Task: estimate the transition-state theory on rev-vdW-DF2//r²SCAN+rVV10 result for the reaction [C4H12NSi]* + Mo(cht)(CO)3 → [C4H12NSi]Mo(cht)(CO)2* + CO (Mo(cht)(CO)3 = tricarbonyl(cycloheptatriene)molybdenum) at a full inhibitor layer of bis(dimethylamino)dimethylsilane (bound by SiMe2(NMe2)2 + H* → SiC4H12N* + C2H7N; 2.1 per nm²), less one molecule per cell, on amorphous SiO₂ with 4.1 OH per 100 Å² of surface (cell footprint 1.45 nm², gas pressure set to 10 Pa) (remark: not checked against measurements; a lower path may exist; from a constrained structure, not a true saddle; one patch of a glass that a learned potential made; the constraint may raise the top; the reference layer relaxed to a lower form; the slab has a lower form; with estimated vibrations).
Answer: log10 of the site-normalized net reaction rate in s⁻¹ at 150 °C, with competing channels neglected -17.5, log10 of the site-normalized net reaction rate in s⁻¹ at 250 °C, with competing channels neglected -14.4 and log10 of the site-normalized net reaction rate in s⁻¹ at 350 °C, with competing channels neglected -12.3